Simulation summary

Calculations on LaPdAs2 in R-3m with PET-MAD-S 1.6 (machine-learned potential) (remark: doubtful: it relaxed to a cell whose proportions differ from the given one's by over 8%) yield a minimum optical phonon frequency ω_min at the Γ point (imaginary modes negative) of 79.10 cm^-1. With PBEsol, we obtain for Ba2Li3Al in Cm a minimum optical phonon frequency ω_min at the Γ point (imaginary modes negative) of 55.77 cm^-1.